We ran rVV10 on Hf3PtS3Se5 (space group P3m1) (-2% biaxial strain in the (0001) plane) and found that its energy relative to the unstrained cell is 9.092 meV/atom and its mean in-plane stress, positive in tension is -3.117 GPa.
We ran r²SCANh on ordered BCl1.5I1.5 (space group Pm) and found that its theoretical band gap is 4.07 eV.